Computed values

According to DD-RSH-CAM, a boron substitutional on phosphorus in ordered In0.25Al0.75P [P-43m, cubic] (an ordered alloy) has a B–Al nearest-neighbour bond length for charge -1 of 2.12 Å, a displacement of B from the lattice site in charge state -1 of 0.10 Å, a B–Al nearest-neighbour bond length for charge -2 of 2.08 Å and a displacement of B from the lattice site in charge state -2 of 0.03 Å.
At the hybrid DFT (HSE06) level, a boron substitutional on phosphorus in zinc-blende aluminum phosphide [F-43m, cubic] shows a B–Al nearest-neighbour bond length for charge +1 of 2.15 Å and a displacement of B from the lattice site in charge state +1 of 0.52 Å.